Computed values

formula, symmetry, system, method, remark, result
AlB2-type ThAl2, -, "neutral aluminum vacancy, 36-atom cell", DFT (r2SCAN), -, density of states within about 0.4 eV of the Fermi energy 0.379 states/eV per atom
h-WO3, "P6/mmm, no. 191", "neutral tungsten vacancy, 24-atom cell", DFT (PBE), "doubtful: the moment doesn't fit the electron count, so bands are partly filled on this k-mesh", computed energy separation between the highest filled and lowest empty states 0.000 eV
BaN2, C2/c, "(010) surface, 8.7 Å film", DFT (r2SCAN), -, surface energy γ 0.67 J/m2
In8 S1 Se5 Te2, "Pm, no. 6", "two-dimensional structure, 2 layers", PBEsol+D3(BJ), doubtful, CBM depth below vacuum 4.54 eV
As2 Nb3 Sb2 Ta1, "Pmm2, no. 25", -, DFT (LDA), doubtful: it includes the strain energy of another functional's geometry, formation energy -0.41 eV atom⁻¹
rhombohedral BiFeO3, -, -, DFT (LDA), not the ground state; doubtful: it includes the strain energy of another functional's geometry, formation energy -1.38 eV atom⁻¹
Sb3As5O12, P1, -, PBE+D3(BJ), -, hole effective mass mh* harmonically averaged over directions 2.853 mₑ; formation energy referenced to the P21/c phases of As2O3 and Sb2O3 5.307 meV/atom
S1 Se1 W1, -, "neutral sulfur vacancy in a sheet, 36-atom cell", DFT (PBEsol), doubtful, valence band maximum below the vacuum level 5.76 eV
3R-MoSSe, "R3m, no. 160", "two-dimensional structure, 4 layers", PET-MAD-S 1.6+D3(BJ) (machine-learned potential), -, cleavage energy Ecl 0.51 J/m2
ordered Mg0.75Cd0.25O, "P-43m, no. 215", -, DFT (PBEsol), -, average volume per atom 12.9 Å³ per atom
YIn2AlN4, Cm, -, PBEsol0, -, computed band-gap energy 3.14 eV
Al5 Cu1 Mo1 W1, "P4/mmm, no. 123", "copper-site palladium, 1 in 4", optB88-vdW, doubtful: it includes the strain energy of another functional's geometry, substitutional energy 0.14 eV